Calculated properties

With r2SCAN meta-GGA, we obtain for an O atom (bonded to 1 In, 1 Ga and 1 Zn; 3.65 Å from the defect) at interstitial H (charge -1; as a hydroxyl; nearest metals Ga at 2.5 Å, Ga at 2.7 Å, In at 2.7 Å, Zn at 2.7 Å and Ga at 2.8 Å) in a-InGaZnO₄ (remark: not checked against measurements; a learned potential made the glass; it may ionize in a larger cell; metals trap two of the electrons, and in HSE06 such forms are almost never as stable as charge +1; includes a lasting rearrangement of the glass; without the cell's charged background, about 0.2 eV higher per unit of positive charge; with the core hole its sign may differ) an initial-state oxygen 1s core-electron binding energy minus its mean value in the film without defects of -0.04 eV and an initial-state chemical shift of the O 1s XPS binding energy from the same atom's defect-free value of 0.18 eV.